[r²SCAN+rVV10//rev-vdW-DF2] RuH2(PF3)2(ads) → RuH2(PF3)(ads) + PF3(ads) on RuAl(100) (Al termination, Al precoverage 7.4 nm⁻²), 1.07 nm² cell (remark: this method puts whole depositions too far uphill): ΔE_rxn (species adsorbed separately) = 0.25 eV